{"compound": "OSeZn2", "space_group": "I-42d, tetragonal", "system": "(110) facet, outermost layer Zn, subsurface OSe", "method": "r²SCAN", "calculated gap at face [eV]": 1.15}
{"compound": "Br3CsEu", "space_group": "Pnma, orthorhombic", "system": "(010) facet, outermost layer CsBr, subsurface Br and, on the other side, outermost layer Br, subsurface Eu", "method": "r2SCAN+rVV10", "mean surface energy [J/m²]": 0.28, "mean tensile surface stress averaged over directions [N/m]": 0.2}
{"compound": "monoclinic HfO2", "system": "substitutional Al impurity at the Hf site adjacent to a substitutional Zr impurity at the Hf site", "method": "HSE06", "remark": "the host may rearrange around Al_Hf–Zr_Hf(+1); the host may rearrange around Al_Hf(+1)", "binding energy (positive if they attract) (Al_Hf(+1) + Zr_Hf(0) → Al_Hf–Zr_Hf(+1)) [eV]": 0.02}
{"compound": "GeS7Sb4", "space_group": "P21/m, monoclinic", "system": "substitutional As impurity at the Ge site", "method": "r2SCAN+rVV10 with HSE06 band edges", "transition level above valence band (+1/-1) [eV]": 1.35, "transition level below conduction band (+1/-1) [eV]": 0.28}
{"compound": "Na3O11P3Th", "space_group": "P-1, triclinic", "system": "(001) facet, outermost layer half a plane of O, subsurface Na, from the bulk band edges", "method": "r²SCAN", "ionization potential [eV]": 7.45}
{"compound": "BiIn2LaSe4", "space_group": "P2/m, monoclinic", "system": "(100) facet, outermost layer half a plane of BiIn, subsurface Se", "method": "r2SCAN+rVV10", "outer atoms move out from slab middle (Bi) [Å]": -0.50, "outer atoms move out from slab middle (In) [Å]": -0.15}
{"compound": "hexagonal La2O3", "space_group": "P-3m1, trigonal", "system": "substitutional Si impurity at the La site adjacent to a substitutional Zr impurity at the La site", "method": "r²SCAN", "remark": "the host may rearrange around Si_La–Zr_La(-2)", "metastable transition level above valence band (-1/-2) [eV]": 4.08}
{"compound": "AlInP2", "space_group": "P-4m2, tetragonal", "system": "substitutional C impurity at the P site, in the growth that favours it most", "method": "r2SCAN with HSE06 band edges", "formation energy with Fermi level at valence band top (charge 0) [eV]": 2.80, "formation energy with Fermi level at valence band top (charge -1) [eV]": 2.86}